DFT results

[LAK on r2SCAN geometries] 7.6×10²⁰ cm⁻³ Sb-doped SiC (polytype 3C, F-43m, C-site dopant fraction 1.56%), periodic array of neutral dopants, at the undoped r2SCAN lattice, no spin-orbit coupling (remark: the same calculation in HSE06 missed its lab check): calculated shift in band-gap energy when the undoped host is given as many electrons, balanced by a uniform positive background charge = -0.025 eV, optical mass m_opt with the donors replaced by host atoms and jellium at the same free-electron count = 0.350 m0, bare plasma energy of the jellium-doped host at the same electron density = 1.72 eV
[LAK on r2SCAN geometries] InGaZnO4 (R3m) with Zr on 11.1% of the Zn sites (1.4×10²¹ cm⁻³), crystal with Ga and Zn in separate layers, periodic array of neutral dopants, at the undoped r2SCAN lattice, no spin-orbit coupling (remark: the same calculation in HSE06 missed its lab check): calculated shift in band-gap energy when the undoped host is given as many electrons, balanced by a uniform positive background charge = 0.033 eV, optical band gap widening (undoped host, same electron concentration, jellium background) = 1.894 eV, optical mass m_opt with the donors replaced by host atoms and jellium at the same free-electron count = 0.623 m0, bare plasma energy of the jellium-doped host at the same electron density = 2.46 eV
[LAK on r2SCAN geometries] heavily aluminum-doped Si3Ge (P-4m2) with 12.5% germanium-site substitution (1.5×10²¹ cm⁻³), ordered alloy, periodic array of neutral dopants, at the undoped r2SCAN lattice, no spin-orbit coupling (remark: the same calculation in HSE06 missed its lab check): calculated band-gap change ΔEg for jellium hole doping of the pure host to the same carrier concentration = 0.030 eV, optical effective mass m*_opt of the dopant-free host with as many holes and a uniform neutralizing background = 0.391 m0, unscreened Drude plasma frequency of the pure host with equivalent jellium-compensated hole doping = 2.31 eV
[TASK on r2SCAN geometries] heavily tin-doped β-Ga2O3 (C2/m) with dopants occupying 4.17% of the gallium sites (1.6×10²¹ atoms/cm³), periodic array of neutral dopants, site beside 6 O, at the undoped r2SCAN lattice, site symmetry m, no spin-orbit coupling (remark: the same calculation in HSE06 missed its lab check): calculated shift in band-gap energy when the undoped host is given as many electrons, balanced by a uniform positive background charge = -0.056 eV, optical band gap widening (undoped host, same electron concentration, jellium background) = 1.247 eV, optical mass m_opt with the donors replaced by host atoms and jellium at the same free-electron count = 0.490 m0, bare plasma energy of the jellium-doped host at the same electron density = 2.11 eV
[LAK on r2SCAN geometries] InAs (F-43m) at a substitutional Sn doping level of 2.8×10²⁰ cm⁻³ (In-site dopant fraction x = 1.56%), periodic array of neutral dopants, at the undoped r2SCAN+rVV10 lattice, no spin-orbit coupling (remark: the same calculation in HSE06 missed its lab check): calculated shift in band-gap energy when the undoped host is given as many electrons, balanced by a uniform positive background charge = -0.004 eV
[TASK on r2SCAN geometries] GaAs (F-43m) at a substitutional Ge doping level of 3.4×10²⁰ cm⁻³ (As-site dopant fraction x = 1.56%), periodic array of neutral dopants, at the undoped r2SCAN lattice, no spin-orbit coupling (remark: the same calculation in HSE06 missed its lab check): calculated band-gap change ΔEg for jellium hole doping of the pure host to the same carrier concentration = 0.004 eV, optical gap widening in a charged cell of the undoped host with as many holes and a uniform negative background = 0.288 eV, optical effective mass m*_opt of the dopant-free host with as many holes and a uniform neutralizing background = 0.385 m0, unscreened Drude plasma frequency of the pure host with equivalent jellium-compensated hole doping = 1.11 eV
[TASK on r2SCAN geometries] InGaZnO4 (R3m) with Zr on 25% of the In sites (3.1×10²¹ cm⁻³), crystal with Ga and Zn in separate layers, periodic array of neutral dopants, at the undoped r2SCAN lattice, no spin-orbit coupling (remark: the same calculation in HSE06 missed its lab check): calculated shift in band-gap energy when the undoped host is given as many electrons, balanced by a uniform positive background charge = -0.074 eV, optical band gap widening (undoped host, same electron concentration, jellium background) = 1.866 eV, optical mass m_opt with the donors replaced by host atoms and jellium at the same free-electron count = 0.649 m0, bare plasma energy of the jellium-doped host at the same electron density = 2.55 eV
[LAK on r2SCAN geometries] crystalline germanium (Fd-3m) with 2.0×10²⁰ cm⁻³ of arsenic impurities occupying 0.463% of the lattice sites, periodic array of neutral dopants, at the undoped r2SCAN lattice, no spin-orbit coupling, conduction band edge taken at L (remark: the same calculation in HSE06 missed its lab check): calculated shift in band-gap energy when the undoped host is given as many electrons, balanced by a uniform positive background charge = -0.003 eV
[HSE06 on r2SCAN geometries] phosphorus-doped SnO2 (space group P42/mnm) with 6.25% of the tin substituted (1.7×10²¹ dopant atoms/cm³), periodic array of neutral dopants, at the undoped r2SCAN lattice, no spin-orbit coupling (remark: this method missed its lab check): calculated shift in band-gap energy when the undoped host is given as many electrons, balanced by a uniform positive background charge = -0.156 eV, optical band gap widening (undoped host, same electron concentration, jellium background) = 1.752 eV, optical mass m_opt with the donors replaced by host atoms and jellium at the same free-electron count = 0.418 m0, bare plasma energy of the jellium-doped host at the same electron density = 2.38 eV
[LAK on r2SCAN geometries] zirconium-doped P6₃mc ZnO with 1.39% substitution on the zinc sublattice (5.9×10²⁰ dopant atoms/cm³), periodic array of neutral dopants, at the undoped r2SCAN lattice, no spin-orbit coupling (remark: the same calculation in HSE06 missed its lab check): calculated shift in band-gap energy when the undoped host is given as many electrons, balanced by a uniform positive background charge = -0.009 eV, optical band gap widening (undoped host, same electron concentration, jellium background) = 1.314 eV, optical mass m_opt with the donors replaced by host atoms and jellium at the same free-electron count = 0.469 m0, bare plasma energy of the jellium-doped host at the same electron density = 1.86 eV
[TASK on r2SCAN geometries] cadmium-doped P6₃mc GaN with 2.08% substitution on the gallium sublattice (9.2×10²⁰ dopant atoms/cm³), periodic array of neutral dopants, at the undoped r2SCAN lattice, no spin-orbit coupling (remark: the same calculation in HSE06 missed its lab check): calculated band-gap change ΔEg for jellium hole doping of the pure host to the same carrier concentration = 0.028 eV, optical gap widening in a charged cell of the undoped host with as many holes and a uniform negative background = 0.263 eV, optical effective mass m*_opt of the dopant-free host with as many holes and a uniform neutralizing background = 1.41 m0, unscreened Drude plasma frequency of the pure host with equivalent jellium-compensated hole doping = 0.945 eV
[TASK on r2SCAN geometries] InP (F-43m) at a substitutional C doping level of 3.1×10²⁰ cm⁻³ (P-site dopant fraction x = 1.56%), periodic array of neutral dopants, at the undoped r2SCAN+rVV10 lattice, no spin-orbit coupling (remark: the same calculation in HSE06 missed its lab check): calculated band-gap change ΔEg for jellium hole doping of the pure host to the same carrier concentration = 0.007 eV, optical gap widening in a charged cell of the undoped host with as many holes and a uniform negative background = 0.220 eV, optical effective mass m*_opt of the dopant-free host with as many holes and a uniform neutralizing background = 0.488 m0, unscreened Drude plasma frequency of the pure host with equivalent jellium-compensated hole doping = 0.931 eV
[r2SCAN] Br-substituted ZnO (P63mc, O-site dopant fraction 6.25%, dopant concentration 2.6×10²¹ cm⁻³), periodic array of neutral dopants, at the undoped r2SCAN lattice, no spin-orbit coupling (remark: the same calculation in HSE06 missed its lab check): calculated shift in band-gap energy when the undoped host is given as many electrons, balanced by a uniform positive background charge = -0.057 eV, optical band gap widening (undoped host, same electron concentration, jellium background) = 1.958 eV, optical mass m_opt with the donors replaced by host atoms and jellium at the same free-electron count = 0.583 m0, bare plasma energy of the jellium-doped host at the same electron density = 2.50 eV
[r2SCAN] InAs (F-43m) with Sn on 6.25% of the In sites (1.1×10²¹ cm⁻³), periodic array of neutral dopants, at the undoped r2SCAN+rVV10 lattice, no spin-orbit coupling (remark: the same calculation in HSE06 missed its lab check): calculated shift in band-gap energy when the undoped host is given as many electrons, balanced by a uniform positive background charge = -0.015 eV
[TASK on r2SCAN geometries] SiGe:B (F-43m, [B] = 1.5×10²¹ cm⁻³, 6.25% of the Ge sublattice), ordered alloy, periodic array of neutral dopants, at the undoped r2SCAN lattice, no spin-orbit coupling (remark: the same calculation in HSE06 missed its lab check): calculated band-gap change ΔEg for jellium hole doping of the pure host to the same carrier concentration = 0.035 eV, optical effective mass m*_opt of the dopant-free host with as many holes and a uniform neutralizing background = 0.322 m0, unscreened Drude plasma frequency of the pure host with equivalent jellium-compensated hole doping = 2.50 eV
[HSE06 on r2SCAN geometries] SiGe (F-43m) at a substitutional P doping level of 3.7×10²⁰ cm⁻³ (Si-site dopant fraction x = 1.56%), ordered alloy, periodic array of neutral dopants, at the undoped r2SCAN lattice, no spin-orbit coupling (remark: this method missed its lab check): calculated shift in band-gap energy when the undoped host is given as many electrons, balanced by a uniform positive background charge = -0.015 eV, optical mass m_opt with the donors replaced by host atoms and jellium at the same free-electron count = 0.324 m0, bare plasma energy of the jellium-doped host at the same electron density = 1.25 eV
[LAK on r2SCAN+rVV10 geometries] 2H-phase MoSe2 (P63/mmc) with 12.5% substitution of Ta for Mo (dopant density 2.0×10²¹ cm⁻³), bulk layered crystal, periodic array of neutral dopants, at the undoped r2SCAN+rVV10 lattice, no spin-orbit coupling (remark: the same calculation in HSE06 missed its lab check): calculated band-gap change ΔEg for jellium hole doping of the pure host to the same carrier concentration = 0.002 eV
[r2SCAN on r2SCAN+rVV10 geometries] 2H-WS2 (P63/mmc) with As on 2.08% of the S sites (7.7×10²⁰ cm⁻³), bulk layered crystal, periodic array of neutral dopants, at the undoped r2SCAN+rVV10 lattice, no spin-orbit coupling (remark: the same calculation in HSE06 missed its lab check): calculated band-gap change ΔEg for jellium hole doping of the pure host to the same carrier concentration = 0.009 eV, optical effective mass m*_opt of the dopant-free host with as many holes and a uniform neutralizing background = 0.794 m0, unscreened Drude plasma frequency of the pure host with equivalent jellium-compensated hole doping = 1.15 eV
[TASK on r2SCAN geometries] InAs (F-43m) at a substitutional Ge doping level of 5.6×10²⁰ cm⁻³ (As-site dopant fraction x = 3.12%), periodic array of neutral dopants, at the undoped r2SCAN+rVV10 lattice, no spin-orbit coupling (remark: the same calculation in HSE06 missed its lab check): calculated band-gap change ΔEg for jellium hole doping of the pure host to the same carrier concentration = 0.012 eV, optical gap widening in a charged cell of the undoped host with as many holes and a uniform negative background = 0.376 eV, optical effective mass m*_opt of the dopant-free host with as many holes and a uniform neutralizing background = 0.462 m0, unscreened Drude plasma frequency of the pure host with equivalent jellium-compensated hole doping = 1.29 eV
[LAK on r2SCAN geometries] tellurium-doped P6₃mc GaN with 1.39% substitution on the nitrogen sublattice (6.1×10²⁰ dopant atoms/cm³), periodic array of neutral dopants, at the undoped r2SCAN lattice, no spin-orbit coupling (remark: the same calculation in HSE06 missed its lab check): calculated shift in band-gap energy when the undoped host is given as many electrons, balanced by a uniform positive background charge = -0.010 eV, optical band gap widening (undoped host, same electron concentration, jellium background) = 1.041 eV, optical mass m_opt with the donors replaced by host atoms and jellium at the same free-electron count = 0.373 m0, bare plasma energy of the jellium-doped host at the same electron density = 1.50 eV
[TASK on r2SCAN geometries] Si-substituted GaN (P63mc, Ga-site dopant fraction 6.25%, dopant concentration 2.7×10²¹ cm⁻³), periodic array of neutral dopants, at the undoped r2SCAN lattice, no spin-orbit coupling (remark: the same calculation in HSE06 missed its lab check): calculated shift in band-gap energy when the undoped host is given as many electrons, balanced by a uniform positive background charge = -0.101 eV, optical band gap widening (undoped host, same electron concentration, jellium background) = 2.148 eV, optical mass m_opt with the donors replaced by host atoms and jellium at the same free-electron count = 0.601 m0, bare plasma energy of the jellium-doped host at the same electron density = 2.51 eV
[HSE06 on r2SCAN geometries] 3C-SiC (F-43m) with P on 3.12% of the C sites (1.5×10²¹ cm⁻³), periodic array of neutral dopants, at the undoped r2SCAN lattice, no spin-orbit coupling (remark: this method missed its lab check): calculated shift in band-gap energy when the undoped host is given as many electrons, balanced by a uniform positive background charge = -0.052 eV, optical mass m_opt with the donors replaced by host atoms and jellium at the same free-electron count = 0.358 m0, bare plasma energy of the jellium-doped host at the same electron density = 2.41 eV
[r2SCAN] crystalline germanium (Fd-3m) with 6.8×10²⁰ cm⁻³ of aluminum impurities occupying 1.56% of the lattice sites, periodic array of neutral dopants, at the undoped r2SCAN lattice, no spin-orbit coupling, conduction band edge taken at L (remark: the same calculation in HSE06 missed its lab check; the band edge that is followed isn't the host's outermost in this method): calculated band-gap change ΔEg for jellium hole doping of the pure host to the same carrier concentration = 0.008 eV
[HSE06 on r2SCAN geometries] O-substituted GaN (P63mc, N-site dopant fraction 2.78%, dopant concentration 1.2×10²¹ cm⁻³), periodic array of neutral dopants, at the undoped r2SCAN lattice, no spin-orbit coupling (remark: this method missed its lab check): calculated shift in band-gap energy when the undoped host is given as many electrons, balanced by a uniform positive background charge = -0.132 eV, optical band gap widening (undoped host, same electron concentration, jellium background) = 1.437 eV, optical mass m_opt with the donors replaced by host atoms and jellium at the same free-electron count = 0.436 m0, bare plasma energy of the jellium-doped host at the same electron density = 1.96 eV
[HSE06 on r2SCAN geometries] tellurium-doped P6₃mc GaN with 2.08% substitution on the nitrogen sublattice (9.2×10²⁰ dopant atoms/cm³), periodic array of neutral dopants, at the undoped r2SCAN lattice, no spin-orbit coupling (remark: this method missed its lab check): calculated shift in band-gap energy when the undoped host is given as many electrons, balanced by a uniform positive background charge = -0.102 eV, optical band gap widening (undoped host, same electron concentration, jellium background) = 1.250 eV, optical mass m_opt with the donors replaced by host atoms and jellium at the same free-electron count = 0.399 m0, bare plasma energy of the jellium-doped host at the same electron density = 1.78 eV
[LAK on r2SCAN geometries] 4H-SiC:N (P63mc, 0.781% of C sites, [N] = 3.8×10²⁰ cm⁻³), periodic array of neutral dopants, site beside 4 Si (hexagonal), at the undoped r2SCAN lattice, site symmetry 3m, no spin-orbit coupling (remark: the same calculation in HSE06 missed its lab check; another form is close in energy, and other methods may prefer it): calculated shift in band-gap energy when the undoped host is given as many electrons, balanced by a uniform positive background charge = -0.009 eV, optical mass m_opt with the donors replaced by host atoms and jellium at the same free-electron count = 0.421 m0, bare plasma energy of the jellium-doped host at the same electron density = 1.11 eV
[r2SCAN] zinc-blende SiC (3C, F-43m) with 3.7% N substitution on the C sublattice (1.8×10²¹ dopants/cm³), periodic array of neutral dopants, at the undoped r2SCAN lattice, no spin-orbit coupling (remark: the same calculation in HSE06 missed its lab check): calculated shift in band-gap energy when the undoped host is given as many electrons, balanced by a uniform positive background charge = -0.016 eV, optical mass m_opt with the donors replaced by host atoms and jellium at the same free-electron count = 0.380 m0, bare plasma energy of the jellium-doped host at the same electron density = 2.55 eV
[TASK on r2SCAN geometries] 1.3×10²¹ cm⁻³ Bi-doped SiC (polytype 4H, P63mc, C-site dopant fraction 2.78%), periodic array of neutral dopants, site beside 4 Si (hexagonal), at the undoped r2SCAN lattice, site symmetry 3m, no spin-orbit coupling (remark: the same calculation in HSE06 missed its lab check; another form is close in energy, and other methods may prefer it): calculated shift in band-gap energy when the undoped host is given as many electrons, balanced by a uniform positive background charge = -0.035 eV, optical mass m_opt with the donors replaced by host atoms and jellium at the same free-electron count = 0.427 m0, bare plasma energy of the jellium-doped host at the same electron density = 2.08 eV
[TASK on r2SCAN geometries] GaN (P63mc) with S on 1.39% of the N sites (6.1×10²⁰ cm⁻³), periodic array of neutral dopants, at the undoped r2SCAN lattice, no spin-orbit coupling (remark: the same calculation in HSE06 missed its lab check): calculated shift in band-gap energy when the undoped host is given as many electrons, balanced by a uniform positive background charge = -0.024 eV, optical band gap widening (undoped host, same electron concentration, jellium background) = 1.050 eV, optical mass m_opt with the donors replaced by host atoms and jellium at the same free-electron count = 0.362 m0, bare plasma energy of the jellium-doped host at the same electron density = 1.53 eV
[HSE06 on r2SCAN geometries] SiGe (F-43m) at a substitutional Bi doping level of 7.3×10²⁰ cm⁻³ (Ge-site dopant fraction x = 3.12%), ordered alloy, periodic array of neutral dopants, at the undoped r2SCAN lattice, no spin-orbit coupling (remark: this method missed its lab check): calculated shift in band-gap energy when the undoped host is given as many electrons, balanced by a uniform positive background charge = -0.026 eV, optical mass m_opt with the donors replaced by host atoms and jellium at the same free-electron count = 0.358 m0, bare plasma energy of the jellium-doped host at the same electron density = 1.68 eV
[LAK on r2SCAN geometries] SiGe (F-43m) at a substitutional Ga doping level of 3.7×10²⁰ cm⁻³ (Si-site dopant fraction x = 1.56%), ordered alloy, periodic array of neutral dopants, at the undoped r2SCAN lattice, no spin-orbit coupling (remark: the same calculation in HSE06 missed its lab check): calculated band-gap change ΔEg for jellium hole doping of the pure host to the same carrier concentration = 0.007 eV, optical effective mass m*_opt of the dopant-free host with as many holes and a uniform neutralizing background = 0.314 m0, unscreened Drude plasma frequency of the pure host with equivalent jellium-compensated hole doping = 1.27 eV
[r2SCAN] 4.5×10²⁰ cm⁻³ P-doped SiC (polytype 3C, F-43m, Si-site dopant fraction 0.926%), periodic array of neutral dopants, at the undoped r2SCAN lattice, no spin-orbit coupling (remark: the same calculation in HSE06 missed its lab check): calculated shift in band-gap energy when the undoped host is given as many electrons, balanced by a uniform positive background charge = -0.004 eV, optical mass m_opt with the donors replaced by host atoms and jellium at the same free-electron count = 0.326 m0, bare plasma energy of the jellium-doped host at the same electron density = 1.38 eV